Formula, Symmetry, System, Method, Result
TiNiCuAl, "F4̄3m, cubic", under biaxial strain of -1% in the (001) plane, vdW-DF-C09, "density of states within about 0.2 eV of the Fermi level 0.506 states/eV per atom; mean Fermi velocity 3.117 10⁵ m/s; energy relative to the unstrained cell 1.268 meV/atom; mean in-plane stress, positive in tension -1.540 GPa"
TiNb₂Pt, "P4₂/mmc, tetragonal", -, DFT-LDA, density of states within about 0.2 eV of the Fermi level 0.737 states/eV per atom